compound; space group; system; theory; remark; result
gas-phase dissociation SeMe(vinyl)⁺ → Se(vinyl) + CH3⁺; -; -; ωB97M-V//ωB97X-D3(BJ); not checked against measurements; 0 K dissociation energy 4.29 eV
gaseous Fe(C2H4)(CO)3⁺; -; quartet, cation of: tricarbonyl(ethylene)iron; ωB97X-D3(BJ); a ground state's spin is unsure; E_ZPE 2.064 eV
InP; F-43m; inclusion of four hexagonally stacked layers on (111), both faces together; PBEsol on r2SCAN geometries; -; electron potential energy discontinuity at the fault, positive if higher on the cation-face side 0.047 eV
carbon-bridged OSG (SiCOH) with bridging CH2:O = 1:3 (model Si32C16O48H32); -; one H2O molecule, lowest-energy interstitial site of one cell, centre 2.22 Å from the nearest pristine host atom, shortest contact with the host H···O 1.92 Å, static configuration; r2SCAN+rVV10; the glass is a bond-switching model; "highest harmonic vibrational wavenumber of the guest in the rigid glass 3760 cm⁻¹; 2nd highest harmonic normal-mode frequency of the gas species with the glass network fixed 3660 cm⁻¹; 3rd highest harmonic frequency from the guest-only partial Hessian 1630 cm⁻¹; 4th largest harmonic wavenumber of the guest species with the host immobilized 560 cm⁻¹; 5th largest harmonic wavenumber of the guest species with the host immobilized 450 cm⁻¹; 6th largest harmonic wavenumber of the guest species with the host immobilized 340 cm⁻¹"
gaseous Cr(CO)4; -; name: tetracarbonylchromium; binary-encounter-Bethe (BEB) theory on Hartree-Fock orbitals with an ωB97M-V threshold; "not checked against measurements; Hartree-Fock's electronic state may differ from DFT's"; "total EI cross section (8 eV) 0.0231 Å²; total EI cross section (10 eV) 0.334 Å²; total EI cross section (12 eV) 0.829 Å²; total EI cross section (15 eV) 1.49 Å²; total EI cross section (20 eV) 3.31 Å²; total EI cross section (30 eV) 7.58 Å²"
LaNiZn; P-62m; r2SCAN structure; PBEsol + Boltzmann transport with a constant mean free path; not checked against measurements; "transverse ordinary magnetoresistance Δρ/ρ0 (three-axis mean, B × mean free path = 100 T·nm) 2.8 %; transverse ordinary magnetoresistance Δρ/ρ0 (three-axis mean, B × mean free path = 1000 T·nm) 56 %; longitudinal orbital MR (three-axis average, field × mean free path = 100 T nm) 1.6 %; longitudinal orbital MR (three-axis average, field × mean free path = 1000 T nm) 26 %"
α-cristobalite SiO2(101) slab with a single-silanol surface coverage of 4.9 per nm²; -; ordered monolayer of the silanetriol C12H25F3O3Si (O-H* + R-Si(OH)3 → O-Si(OH)2R* + H2O, R = 12,12,12-trifluorododecyl), surface density 4.9 molecules per nm², 2 in each cell; r2SCAN+rVV10 on rev-vdW-DF2 geometries; "not checked against measurements; the silanes aren't cross-linked"; reaction energy per molecule relative to the uncoated surface and gas-phase molecules (negative = favorable) -1.68 eV
Mn in place of one Ir atom 0.7 Å below the stepped Ir(211) surface; -; -; RPBE on rescaled rev-vdW-DF2 geometries; the same calculation in rev-vdW-DF2 missed its lab check on pure metals; "substitution energy relative to an isolated Mn atom and bulk Ir -4.04 eV; segregation energy ΔE_seg referenced to a like site 4.6 Å beneath the surface (negative values favour this site) -0.18 eV"
aqueous-phase reaction of HF2⁻ with Si(SiH3)2(OH)-SiH3 (Si cluster model) that breaks the Si-Si bond; -; 1 further explicit water, etchant at 1 mol/L, associative path; LC-ωPBE-D3(BJ)/SMD//B3LYP-D4; "this method missed its lab check; the change with temperature is unreliable; rough, as its top isn't a saddle; with so few waters the separated reactants lie too high, so the etchant seems too reactive"; log10(k_Eyring/s⁻¹) per bond at 80 °C with 1 mol/L etchant -3.1
gas-phase fragmentation [FeF2(CO)]⁺ → [FeF2]⁺ + CO; -; -; ωB97M-V//ωB97X-D3(BJ); not checked against measurements; 0 K dissociation energy 1.40 eV
wurtzite AlN with Ga on 12.5% of the cation sites and Y on 12.5% of the cation sites; -; stress-free, one quasi-random Al36Ga6Y6N48 cell; r2SCAN; -; c-axis longitudinal speed of sound under open-circuit conditions 9.16 km/s
Ga0.75Sc0.25N:Y (16.7 cat%), layered hexagonal structure with the layers fixed flat; -; σ = 0, single SQS configuration, Ga28Sc12Y8N48; r2SCAN+rVV10; not checked against measurements; relative energy (wurtzite phase = 0) 164.5 meV per formula unit
aqueous-phase reaction of HF2⁻ with Si(OH)3-SiH3 (Si cluster model) that breaks the Si-Si bond; -; with 3 extra explicit water molecules and 1 M etchant, via an associative route; ωB97M-V/C-PCM//B3LYP-D4; "this method missed its lab check; the change with temperature is unreliable"; log10(k_Eyring/s⁻¹) per bond at 80 °C with 1 mol/L etchant 4.0
Ba-doped rock-salt MgO (2 Ba replacing Mg in 16 formula units); -; one quasi-random cell, stress-free, space group Fmm2; PBEsol; "not checked against measurements; the rock-salt cell is partly reconstructed"; "lowest Γ-point optical phonon frequency (32-atom cell, no LO-TO splitting) 76 cm⁻¹; frequency of the hardest optical Γ mode in the 32-atom cell with no LO-TO correction 585 cm⁻¹"
the reaction Al(acac)(CH3)2* → Al(acac)(CH3)* + CH3* on Al/Sc-terminated Al3Sc(111); -; acac: acetylacetonate; optB88-vdW//rev-vdW-DF2; this method puts whole depositions too far uphill; ΔE_rxn (species adsorbed separately) 0.00 eV
SiH3N(C(CH3)(NCH3))(CH3) adsorbed on Ru/Si-terminated CsCl-type RuSi(110); -; -; rev-vdW-DF2; "this method missed its lab check on binding energies; some starts fell apart, so it may be short-lived"; "ΔG of adsorption at 200 °C and a pressure of 10 Pa, harmonic adsorbate model -0.76 eV; ΔG of adsorption at 300 °C and a pressure of 10 Pa, harmonic adsorbate model -0.44 eV; ΔG of adsorption at 400 °C and a pressure of 10 Pa, harmonic adsorbate model -0.13 eV"